Calculated properties

formula & symmetry & system & method & result \\
\hline
Pd3ZrCu4 & Im-3m, No. 229 & - & PBE & electronic DOS in a window of about ±0.4 eV centered on the Fermi energy 0.436 states/eV per atom \\
Re2RuB2 & P4/mbm & W substituting for Re, 25% W & TPSS & electronic DOS in a window of about ±0.4 eV centered on the Fermi energy 0.530 states/eV per atom \\
hexagonal ReB2 & - & Cr_Re defect, 1 in 8 & PBEsol & electronic DOS in a window of about ±0.4 eV centered on the Fermi energy 0.258 states/eV per atom \\
Mn3Fe4 & R-3m & Co substituting for Fe (next to 1 Fe and 7 Mn), 25% Co & SCAN & electronic DOS in a window of about ±0.4 eV centered on the Fermi energy 0.907 states/eV per atom; spin polarization around the Fermi energy 39.66 %; net spin magnetic moment per cell 13.36 μ_B; largest single-site spin moment (m_max) 2.397 μ_B \\
Pb3La4 & I-43d, No. 220 & - & WC & electronic DOS in a window of about ±0.4 eV centered on the Fermi energy 0.699 states/eV per atom \\
Pb2GeSn & R3m, No. 160 & - & rSCAN & electronic DOS in a window of about ±0.4 eV centered on the Fermi energy 0.197 states/eV per atom \\
Ti5Ge3 & P6_3/mcm, No. 193 & - & MS2 & electronic DOS in a window of about ±0.4 eV centered on the Fermi energy 0.657 states/eV per atom \\
NiPd2Co & P4/mmm, No. 123 & - & optB88-vdW & electronic DOS in a window of about ±0.4 eV centered on the Fermi energy 1.466 states/eV per atom; spin polarization around the Fermi energy -70.07 %; largest single-site spin moment (m_max) 1.906 μ_B \\
B2S2Te & - & sheet & PBE & electronic DOS in a window of about ±0.4 eV centered on the Fermi energy 0.299 states/eV per atom \\
SiC & Pmm2, No. 25 & under +2.4% of biaxial strain in the (010) plane & PBE & electronic DOS in a window of about ±0.4 eV centered on the Fermi energy 0.143 states/eV per atom \\
MoSeTe & Pm, No. 6 & Sb_Mo defect (next to 2 Mo, 2 Se and 4 Te), 25% Sb & PBE & electronic DOS in a window of about ±0.4 eV centered on the Fermi energy 0.474 states/eV per atom \\
MoGeSi & I4mm, No. 107 & - & AM05 & electronic DOS in a window of about ±0.4 eV centered on the Fermi energy 0.194 states/eV per atom \\
Cu3Ni3Sb2 & P-4m2, No. 115 & Si_Sb defect (next to 4 Cu and 8 Ni), 25% Si & PBE & electronic DOS in a window of about ±0.4 eV centered on the Fermi energy 0.557 states/eV per atom \\
VWS2Se2 & P3m1, No. 156 & P_S defect (next to 3 V), 25% P & LDA (VWN) & electronic DOS in a window of about ±0.4 eV centered on the Fermi energy 0.408 states/eV per atom \\
Zr3Ti4PdSi8 & Pm & Sc substituting for Ti (site 1 of 4), 25% Sc & LDA & electronic DOS in a window of about ±0.4 eV centered on the Fermi energy 0.564 states/eV per atom \\
Si7C & P-43m & N substituting for Si (next to 1 C), 1 in 28 & PBE+D3(BJ) & electronic DOS in a window of about ±0.4 eV centered on the Fermi energy 0.136 states/eV per atom \\